PET-MAD-S 1.6+D3(BJ) (machine-learned potential) gives trigonal SrGaSiH (P3m1) (under biaxial strain of -1.2% in the (101̄0) plane) (remark: without LO-TO splitting) a top optical phonon of 1140 cm⁻¹.